First-principles data

Within r²SCAN, Hg₂Pb₃S₃Se₂ (Imm2, No. 44) is found to have a DOS near EF (about ±0.2 eV) of 0.103 states/eV per atom.
C₁₂H₈AuN₅O₃ (C2, No. 5) (under biaxial strain of +1.5% in the (001) plane) was studied in r²SCAN+D4+SOC (remark: doubtful), where its hole effective mass (harmonic mean over directions) equals 1.795 m0.
Within GGA-PBEsol, ErCu2As2 (P-3m1) is found to have an average volume per atom of 18 Å³ per atom.
rubidium potassium ytterbium sulfide (RbK₂Yb₃S₆) (C2/m, No. 12) was studied in SevenNet-l3i5 (machine-learned potential) (remark: without LO-TO splitting), where its top zone-centre optical mode equals 196 cm^-1.
Within MACE-MPA-0 (machine-learned potential), Cu₂ZnSiO₄ (C2/m, No. 12) is found to have an isotropic shear modulus μ (Hill approximation) of 53.90 GPa, an aggregate Young's modulus Y (VRH) of 142.2 GPa, a VRH Poisson's ratio of 0.319, a vL (polycrystal) of 6.115 km s⁻¹, a polycrystalline transverse sound velocity of 3.151 km s⁻¹ and a θD from elastic constants of 474.1 K.
Within PBEsol+D3, Cd3ZnSe4 (P-43m) is found to have a computed direct gap Eg,dir of 0.581 eV.
Within GGA-PBEsol, indium vanadium oxide (InVO₄) (I4₁/a, No. 88) is found to have an electron effective mass of 1.11 m0.
Within r²SCAN0, C₅H₄N₂O₃S₂ (P-1, No. 2) is found to have a computed direct gap Eg,dir of 4.309 eV.